First-principles data

With r2SCAN, we obtain for Re impurity at the Σ9 (221)[1-10] symmetric tilt grain boundary in body-centered cubic Mo (solute concentration at the boundary of 1 atom/0.89 nm²) (remark: not checked against measurements) a free-surface segregation energy, ΔE_seg^FS, relative to substitutional solute in bulk Mo, with the solute where cleavage leaves it (negative = segregation favored) of 0.24 eV.